According to r2SCAN-D4//ωB97X-D3(BJ), the gas-phase dissociative ionization e⁻ + Pt(CO)2(NMe3) → Pt(CO)2⁺ + NMe3 + 2 e⁻ (remark: not checked against measurements) has a thermochemical threshold energy at 0 K of 10.07 eV.
According to PBE0-D3(BJ)//ωB97X-D3(BJ), Cr(C2H4)(CO)4⁻ formation through loss of neutral CO in DEA to gaseous Cr(C2H4)(CO)5 (remark: not checked against measurements) has a thermochemical threshold energy at 0 K of -0.17 eV.
According to PBE0-D3(BJ)//ωB97X-D3(BJ), the gas-phase dissociative electron attachment e⁻ + YCp2H → YCpH + Cp⁻ (remark: not checked against measurements) has a thermochemical threshold energy at 0 K of 2.77 eV.
According to r2SCAN-D4//ωB97X-D3(BJ), the electron-induced fragmentation of AlCl2(hmds) vapor into AlCl2 + hmds⁺ (rearranged) + 2 e⁻ (hmds: bis(trimethylsilyl)amido) (remark: not checked against measurements) has a thermochemical threshold energy at 0 K of 10.34 eV.
At the PBE0-D3(BJ)//ωB97X-D3(BJ) level, the gas-phase dissociative electron attachment e⁻ + ScCl2(NMe2) → ScCl2 + NMe2⁻ (remark: not checked against measurements) shows a thermochemical threshold energy at 0 K of 3.48 eV.
At the r2SCAN-D4//ωB97X-D3(BJ) level, the gas-phase dissociative ionization e⁻ + MnCp(CO)(PH3) → MnCp(CO)⁺ + PH3 + 2 e⁻ (remark: not checked against measurements; a ground state's spin is unsure) shows a thermochemical threshold energy at 0 K of 7.47 eV.
At the B2GP-PLYP-D3(BJ)//ωB97X-D3(BJ) level, the gas-phase dissociative ionization e⁻ + MnCp(CO)(PF3) → Mn(CO)(PF3)⁺ + Cp + 2 e⁻ (remark: not checked against measurements; a ground state's spin is unsure; spin-contaminated) shows a thermochemical threshold energy at 0 K of 10.44 eV.
At the CCSD(T)//ωB97X-D3(BJ) level, the gas-phase dissociative ionization e⁻ + HfBr(NMe2) → HfBr + NMe2⁺ (rearranged) + 2 e⁻ (remark: not checked against measurements; the spin-orbit correction may lower a closed shell slightly too much) shows a thermochemical threshold energy at 0 K of 9.95 eV.
At the r2SCAN-D4//ωB97X-D3(BJ) level, the gas-phase dissociative ionization e⁻ + Zr(NH2)2(NMe2) → Zr(NH2)2 + NMe2⁺ (rearranged) + 2 e⁻ (remark: not checked against measurements; a ground state's spin is unsure) shows a thermochemical threshold energy at 0 K of 9.88 eV.
According to ωB97M-V//ωB97X-D3(BJ), the gas-phase dissociative ionization e⁻ + Sn(hmds)(OH) → Sn(hmds)⁺ + OH + 2 e⁻ (hmds: bis(trimethylsilyl)amido) (remark: not checked against measurements) has a thermochemical threshold energy at 0 K of 9.73 eV.
At the B2GP-PLYP-D3(BJ)//ωB97X-D3(BJ) level, the gas-phase ion-pair formation e⁻ + Co(CO)(NO)(thf) → Co(NO)(thf)⁻ (as loosely held pieces) + CO⁺ + e⁻ (thf: tetrahydrofuran) (remark: not checked against measurements) shows a thermochemical threshold energy at 0 K of 15.24 eV.
At the ωB97M-V//ωB97X-D3(BJ) level, the gas-phase dissociative electron attachment e⁻ + GaMe3(thf) → GaMe2(thf)⁻ (as loosely held pieces) + CH3 (thf: tetrahydrofuran) (remark: not checked against measurements) shows a thermochemical threshold energy at 0 K of 2.61 eV.
At the r2SCAN-D4//ωB97X-D3(BJ) level, the gas-phase dissociative ionization e⁻ + SbCl3(thf) → SbCl2(thf) + Cl⁺ + 2 e⁻ (thf: tetrahydrofuran) (remark: not checked against measurements) shows a thermochemical threshold energy at 0 K of 16.48 eV.
At the CCSD(T)//ωB97X-D3(BJ) level, the gas-phase DEA reaction Sn(GeH3)Cl3 + e⁻ → Sn(GeH3)Cl2⁻ + Cl (remark: not checked against measurements) shows a thermochemical threshold energy at 0 K of 0.37 eV.
According to CCSD(T)//ωB97X-D3(BJ), the gas-phase dissociative ionization e⁻ + GeH3(NHtBu) → GeH3 + NHtBu⁺ (rearranged) + 2 e⁻ (remark: not checked against measurements) has a thermochemical threshold energy at 0 K of 8.40 eV.
According to B2GP-PLYP-D3(BJ)//ωB97X-D3(BJ), the gas-phase ion-pair formation e⁻ + Fe(CO)4(PMe3) → Fe(CO)4⁻ + PMe3⁺ + e⁻ (remark: not checked against measurements; the double hybrid and the other functionals disagree; spin-contaminated) has a thermochemical threshold energy at 0 K of 9.75 eV.
According to B2GP-PLYP-D3(BJ)//ωB97X-D3(BJ), the gas-phase dissociative ionization e⁻ + Ge(OH)(iPr-amd) → Ge(OH) + iPr-amd⁺ (rearranged) + 2 e⁻ (iPr-amd: N,N'-diisopropylacetamidinato) (remark: not checked against measurements) has a thermochemical threshold energy at 0 K of 9.31 eV.
According to PBE0-D3(BJ)//ωB97X-D3(BJ), the gas-phase ion-pair formation e⁻ + ZnCl(NMe2) → ZnCl⁻ + NMe2⁺ (rearranged) + e⁻ (remark: not checked against measurements) has a thermochemical threshold energy at 0 K of 6.50 eV.
According to ωB97M-V//ωB97X-D3(BJ), the gas-phase dissociative electron attachment e⁻ + NiH(dmamp) → NiH + dmamp⁻ (dmamp: 1-dimethylamino-2-methyl-2-propoxo) (remark: not checked against measurements) has a thermochemical threshold energy at 0 K of 1.67 eV.
According to ωB97M-V//ωB97X-D3(BJ), the gas-phase dissociative ionization e⁻ + As(NH2)(NHtBu)2 → As(NH2)(NHtBu) + NHtBu⁺ (rearranged) + 2 e⁻ (remark: not checked against measurements) has a thermochemical threshold energy at 0 K of 7.68 eV.
At the CCSD(T)//ωB97X-D3(BJ) level, the gas-phase dissociative electron attachment e⁻ + YCl2(NEtMe) → YCl(NEtMe) + Cl⁻ (remark: not checked against measurements) shows a thermochemical threshold energy at 0 K of 1.83 eV.
According to B2GP-PLYP-D3(BJ)//ωB97X-D3(BJ), the gas-phase ion-pair formation e⁻ + PtHMe(cod) → PtMe(cod)⁺ + H⁻ + e⁻ (cod: 1,5-cyclooctadiene) (remark: not checked against measurements) has a thermochemical threshold energy at 0 K of 8.79 eV.
According to B2GP-PLYP-D3(BJ)//ωB97X-D3(BJ), the gas-phase ion-pair formation e⁻ + Co(CO)2(NO)(PMe3) → Co(CO)2(NO)⁻ + PMe3⁺ + e⁻ (remark: not checked against measurements) has a thermochemical threshold energy at 0 K of 8.05 eV.
According to r2SCAN-D4//ωB97X-D3(BJ), the gas-phase dissociative electron attachment e⁻ + SbCl2(OSiMe3) → SbCl(OSiMe3)⁻ + Cl (remark: not checked against measurements) has a thermochemical threshold energy at 0 K of 2.12 eV.